Simulation summary

crystal & space group & method & r.m.s. amplitude of vibration of iodine parallel to the a axis at 298 K [Å] & root mean square displacement (RMSD) of I along the crystallographic b axis at 298 K [Å] & I c-axis RMS displacement at 298 K [Å] \\
\hline
rubidium magnesium iodide (RbMgI$_{3}$) & No. 62 & r2SCAN+rVV10 & 0.146 & 0.140 & 0.141 \\